| Crystal | Case | Functional | Remark | Result |
|---|---|---|---|---|
| AlHF* → AlH* + F* on D0₂₃-ZrAl3(110), Al-terminated | - | rev-vdW-DF2 | - | Al-F distance in the transition state (breaking bond) 3.49 Å; magnitude of the transition state's imaginary frequency (rigid slab) 58 cm-1; net Bader charge on the adsorbate in the transition state -1.05 e; zero-point correction to the forward barrier -0.03 eV |
| S at the (20-21)[1-210] symmetric tilt grain boundary of hcp Ru | one solute atom per 0.72 nm² | r2SCAN | only its sign was checked against measurements; the host has moments that may be an artifact | Rice-Wang change in the work of separation per solute atom (negative if embrittling) (solute at its most stable site on either fracture surface) -3.53 eV; change in the work of separation per area (solute at its most stable site on either fracture surface) -0.79 J/m² |
| reaction Co(tmeda)Cl2* → Co(CH3N(CH3)CH2CHN(CH3)CH3)Cl2* + H* on Si-terminated CoSi2(111) precovered with 8.1 H per nm² | 1.49 nm² cell, tmeda: tetramethylethylenediamine | optB88-vdW//rev-vdW-DF2 | the same calculation in rev-vdW-DF2 missed its lab check on clean surfaces' barriers; the layer has a lower arrangement that the search missed; the barrier may be too low, as DFT didn't follow the whole path | energy of the transition state relative to the gas-phase reactant -0.71 eV |
| O vacancy near the interface of a-SiO2 on ML MoS2 | 6.1 Å into the amorphous SiO2 from interface 1, at a site bonded to 2 Si | r²SCAN+rVV10 | one site in one model; the same calculation in HSE06 missed its lab check | transition level above valence band of monolayer MoS2 (+2/0) 0.06 eV |
| wet etching of the Si-O bond of SiF3-OAl(OH)3⁻ by H3PO4 (cluster model of a silicate of Al) | 3 further explicit waters, etchant at 1 mol/L, associative path | ωB97M-V/SMD//B3LYP-D4 | this method missed its lab check; the metal has fewer neighbors than in many solids, so may react far more easily than its film; the metal may hold too few waters; forms with a further bridge, which can be much lower, were left out | gas-phase electronic part of the Gibbs energy barrier at 25 °C 96.7 kJ/mol; continuum solvation part of the Gibbs energy barrier at 25 °C -73.4 kJ/mol; zero-point part of the Gibbs energy barrier at 25 °C 6.9 kJ/mol; thermal enthalpy part of the Gibbs energy barrier at 25 °C -5.9 kJ/mol; entropic (-TΔS) part of the Gibbs energy barrier at 25 °C 13.7 kJ/mol |
| reaction Ni(iPr-amd)2* → Ni(CH3CH(CH3)NC(CH2)NCH(CH3)CH3)(iPr-amd)* + H* on Ni/Si-terminated NiSi(111) precovered with 3.9 Cl per nm² | 1.54 nm² cell, iPr-amd: N,N'-diisopropylacetamidinate | RPBE//rev-vdW-DF2 | the surface itself rearranges; the layer rearranges into a higher form than its reference, and a lower one may exist; an adsorbed state may be short-lived; the saddle has no imaginary mode on a rigid slab; the search may have missed a lower arrangement of the layer; the reactant is unbound in this method, so this means little | activation barrier from the adsorbed reactant 1.72 eV |
| amorphous In-Ga-Zn oxide (In:Ga:Zn = 1:1:2) | O atom (bonded to 1 Ga and 2 Zn; 3.17 Å from the defect) at an O vacancy (charge +2; the missing O was bonded to 2 In, 1 Ga and 1 Zn; nearest metals In at 2.3 Å, Zn at 2.5 Å, Ga at 2.8 Å, In at 2.8 Å and Ga at 3.0 Å) | LAK on r²SCAN geometries | such values missed their lab check; a learned potential made the glass; the sign means little, as η is near 1 | quadrupole coupling C_Q of ¹⁷O -4.60 MHz |
| H2O adsorbed on Rh(211) precovered with 1.7 (EtCp) per nm² | 1.78 nm² cell | RPBE//rev-vdW-DF2 | the same calculation in rev-vdW-DF2 missed its lab check on clean surfaces; the clean surface's cell may differ in width | change in adsorption energy from the clean surface (positive if weaker) 0.09 eV |